Calculated properties

We ran rev-vdW-DF2 on the elementary step *SiH₃ → *SiH₂ + *H over Sc/Si-terminated ScSi(010) (lattice parameters ordered c < a < b) (remark: not checked against measurements; the program warned about an electronic state) and found that its Δ_rE for separately adsorbed species is -0.17 eV.

When Si substituting for Mo at the metastable form of the coincidence interface of tetragonal MoSi2(110) with O-terminated α-quartz SiO2(0001) (one antisite atom per 1.59 nm², matched at 9:7 surface cells, rotated by 19°, SiO2 strained by 4.4% and 4%) is calculated with RPBE (remark: not checked against measurements; an idealized interface, with no sites tried inside the SiO2; the partner has distorted; the clean interface may be only metastable), the segregation energy at the most stable site, relative to a substitutional site in bulk MoSi₂ (negative = favorable segregation) is -6.47 eV.

When Ti at the Σ3 symmetric tilt GB (coherent twin, plane (112), axis [11̄0]) in bcc Mo (1.37 solute atoms per nm²) is calculated with GGA-PBEsol (remark: the same calculation in r2SCAN missed its lab check; the solute's site lies off the boundary plane), the solute segregation energy from its most stable site in bulk Mo to the most favourable segregation site (negative for exothermic segregation) is 0.15 eV.

When an O atom (neighbours Zn at 2.00 Å (which has 5 O), In at 2.16 Å (6 O), In at 2.20 Å (6 O), In at 2.21 Å (6 O); 3.61 Å from the defect) at an O vacancy holding one H (charge -1; as H on metal; the missing O was bonded to 4 In; nearest metals In at 1.7 Å, In at 2.2 Å, In at 2.3 Å, In at 2.6 Å and In at 3.7 Å) in amorphous In-Ga-Zn-O (In:Ga:Zn = 5:1:6) is calculated with LAK ΔSCF on r2SCAN geometries (remark: not checked against measurements; a learned potential made the glass; it may ionize in a larger cell; metals trap two of the electrons, and in HSE06 such forms are almost never as stable as charge +1; without the cell's charged background, about 0.2 eV higher per unit of positive charge), the ΔE_B(O 1s) with respect to the pristine-film O average is -0.57 eV.